Task: estimate the PBEsol on HSE06 geometries result for O-site F next to Zr-site Mg in monoclinic zirconium dioxide (P2_1/c) (charge 0, spin 1/2, on the O site with 3 Zr at a mean 2.09 Å, about C1 symmetry, nucleus: Zr with 7 O at 2.03 to 2.26 Å, 2.2 Å from the atom with the most spin) (remark: this charge is never the stable one; the isotropic part is numerically unsure by about 3 MHz; the isotropic part lacks core polarization).
Answer: isotropic ⁹¹Zr HFCC 8.90 MHz